Simulation summary

O4 Sn1 Ti1 in P2/c; PBEsol; net moment 0.0 μB per atom
Li2 Pd1 Pt1 in R-3m; r2SCAN; net moment 0.0 μB per atom
ScCuAsCl in P-3m1; r2SCAN; net moment 0.0 μB per atom
Hf2RuPd in Fm-3m; PBE; net moment 0.0 μB per atom
Ca1 Lu1 Ni1 in Pmmn; r2SCAN; net moment 0.0 μB per atom
Cs1 In1 S4 Si1 in I222; r2SCAN; net moment 0.0 μB per atom
antiperovskite Sr3BiN; HSE06; net moment 0.0 μB per atom
KBF4 in P-421c; r2SCAN; net moment 0.0 μB per atom
Li3NiNCl in Pmm2; r2SCAN; net moment 0.0 μB per atom
RbHClF in Pmn21; r2SCAN; net moment 0.0 μB per atom
H1 N1 Ti2 in P-421m; r2SCAN; net moment 0.0 μB per atom
Pt4 Sb1 Te3 in Pm; r2SCAN+rVV10; net moment 0.0 μB per atom
Ge4 La1 Rh6 in P-6m2; r2SCAN; net moment 0.0 μB per atom
YBO3 in R-3c; r2SCAN+rVV10; net moment 0.0 μB per atom
LuPt2In in Fm-3m; r2SCAN; net moment 0.0 μB per atom
Hg1 O48 Re12 Sr6 in P422; r2SCAN; net moment 0.0 μB per atom
NaBaLaI6 in P3; r2SCAN+rVV10; net moment 0.0 μB per atom
Lu2IrH2 in I4/mmm; r2SCAN+rVV10; net moment 0.0 μB per atom
Ag1 Cu1 I2 in P-4m2; r2SCAN+D4; net moment 0.0 μB per atom
Li1 Mo3 O8 Y1 in P3m1; LDA; net moment 0.0 μB per atom
F3 Mo1 in R-3c; r2SCAN+U; net moment 0.0 μB per atom
Ag1 Br1 O1 Pb1 in P4/nmm; r2SCAN+rVV10; net moment 0.0 μB per atom
Co2 Fe1 O6 in C2/m; r2SCAN (remark: the magnetic order is undecided); net moment 0.0 μB per atom
BiPO4 in I41/amd; r2SCAN+rVV10; net moment 0.0 μB per atom